DFT results

[PET-MAD-S 1.6 (machine-learned potential)] YHg2Al2 [I4/mmm]: volume = 21.4 Å³/atom
[r2SCAN+D3(BJ)] C28H12F4N4O2S2 [P-1], at 3 GPa (remark: without LO-TO splitting): top optical phonon = 3231 cm-1
[HSE06 hybrid DFT] TiS [P-6m2], at 4 GPa: calculated band gap = 0.00 eV
[HSE06 hybrid DFT] SrPdNiAl5 [Imm2]: lowest optical phonon at the zone centre (negative if imaginary) = 84.96 cm⁻¹
[DFT-LDA] C10H2CuF12O4 [P-1], at 2 GPa: net moment = 0.03 μB/atom
[BEEF-vdW] Au5Sn4Bi [P3m1]: energy of formation = -0.02 eV/atom
[MACE-MPA-0 (machine-learned potential)] WMo2S4Se2 [P3m1] (remark: doubtful: it includes the strain energy of another functional's geometry): energy of formation = -0.74 eV/atom
[DFT-LDA] hexagonal WO3 [P6/mmm], +2% biaxial strain in the (11-20) plane, other dimensions held (remark: doubtful): hole mass (harmonic mean over directions) = 1.771 m_e
[r2SCAN meta-GGA] Ti2TaCu6 [P6/mmm], at 3 GPa: density of states within about 0.2 eV of the Fermi level = 0.459 states/eV per atom
[PET-OMAD-S (machine-learned potential)] HfZr3CN2 [Imm2]: bulk modulus = 194 GPa
[DFT-LDA] C26H18N4Ni [Cmc2_1]: mean electron mass = 2.25 m_e
[WC] VO [F-43m] (remark: not the ground state): calculated band gap = 0.00 eV
[Stillinger-Weber (force field)] Cd3HgS2Te2 [Pm] (remark: without LO-TO splitting): top optical phonon = 347 cm-1
[r2SCAN+D3(BJ)] YOCl [R-3m]: mean electron mass = 1.26 m_e
[r2SCAN meta-GGA] SrMgSn2O6 [R3], on the lattice of MgCdSn2O6 (remark: doubtful): hole mass (harmonic mean over directions) = 2.857 m_e
[GGA-PBEsol] MnGa2 [I4/mmm]: density = 8.173 g/cm³, mean distance to the nearest neighbour = 2.536 Å, lattice constant a = 3.070 Å, lattice constant c = 8.379 Å, mean distance from the Ga site to its 10 nearest neighbours = 2.636 Å